Calculated properties

Within r2SCAN+rVV10, Sn2AsTe in R-3m, rhombohedral is found to have a net magnetic moment μ of 0.0 μB per atom. Within r²SCAN, CaTi3In2 in P4/mmm is found to have a net magnetic moment μ of 0.0 μB per atom. Within r²SCAN, K2Sc2Se3 in R-3m, rhombohedral is found to have a net magnetic moment μ of 0.0 μB per atom. Within r²SCAN, Ni11O12 in P-3m1, trigonal is found to have a net magnetic moment μ of 0.0 μB per atom. TiSnCl6 in R3, rhombohedral was studied in r2SCAN+rVV10, where its net magnetic moment μ equals 0.0 μB per atom. Y2Te3 in C2/m, monoclinic was studied in rev-vdW-DF2, where its net magnetic moment μ equals 0.0 μB per atom. Ir2P in Fm-3m, cubic was studied in PBEsol, where its net magnetic moment μ equals 0.0 μB per atom. Within r²SCAN, BeZrO3 in R-3c, rhombohedral is found to have a net magnetic moment μ of 0.0 μB per atom. Dy6TeO12 in P21/c, monoclinic was studied in r²SCAN (remark: 4f moments left out), where its net magnetic moment μ equals 0.0 μB per atom. Within r2SCAN+U, CuBO2 in R-3m is found to have a net magnetic moment μ of 0.0 μB per atom. Pt2HfO6 in P-31m, trigonal was studied in r2SCAN+U, where its net magnetic moment μ equals 0.0 μB per atom. Within r2SCAN+rVV10, WB2S4 in P3m1, trigonal is found to have a net magnetic moment μ of 0.0 μB per atom. YZrN2 in R-3m was studied in LDA, where its net magnetic moment μ equals 0.0 μB per atom. YMgO2F in R3m, rhombohedral was studied in r²SCAN, where its net magnetic moment μ equals 0.0 μB per atom. Within r²SCAN, YbMgB24C4 in Imm2, orthorhombic is found to have a net magnetic moment μ of 0.0 μB per atom. Tl6TeO12 in R-3, rhombohedral was studied in r2SCANh, where its net magnetic moment μ equals 0.0 μB per atom. KCu2ScB2S6 in P-3, trigonal was studied in HSEsol, where its net magnetic moment μ equals 0.0 μB per atom. Within r2SCAN+U, RbNi2GaO6 in C2/m, monoclinic is found to have a net magnetic moment μ of 0.0 μB per atom. Within r²SCAN, SrNdGaGeO6 in P-1, triclinic (remark: 4f moments left out) is found to have a net magnetic moment μ of 0.0 μB per atom. Within r²SCAN, ZnGa4ON4 in P63mc, hexagonal is found to have a net magnetic moment μ of 0.0 μB per atom. Within r²SCAN, Cu3Sb in P63/mmc, hexagonal is found to have a net magnetic moment μ of 0.0 μB per atom. Within r2SCAN+rVV10, NaHf4S7 in R3m, rhombohedral is found to have a net magnetic moment μ of 0.0 μB per atom. Ni6CrO8 in Immm was studied in r2SCAN+U+rVV10, where its net magnetic moment μ equals 0.3 μB per atom. La4NdRu4As2P2O6 in I4/mmm, tetragonal was studied in PBEsol (remark: 4f moments left out), where its net magnetic moment μ equals 0.0 μB per atom. NaSiC2 in F-43m was studied in r²SCAN, where its net magnetic moment μ equals 0.0 μB per atom. Cu2AuPSe4 in I-42m, tetragonal was studied in r²SCAN, where its net magnetic moment μ equals 0.0 μB per atom. Within r²SCAN, LaW2Al4 in I4/mmm, tetragonal is found to have a net magnetic moment μ of 0.0 μB per atom. Within r2SCAN+rVV10, GaBi in Pbcm, orthorhombic is found to have a net magnetic moment μ of 0.0 μB per atom. SmWO3N in P-1, triclinic was studied in r²SCAN (remark: 4f moments left out), where its net magnetic moment μ equals 0.0 μB per atom. B4C in Cm, monoclinic was studied in r²SCAN, where its net magnetic moment μ equals 0.0 μB per atom. ZnGa2SnN4 in I-42m, tetragonal was studied in HSE06, where its net magnetic moment μ equals 0.0 μB per atom. Within r²SCAN, Tl2HgSnS4 in I-42m, tetragonal is found to have a net magnetic moment μ of 0.0 μB per atom.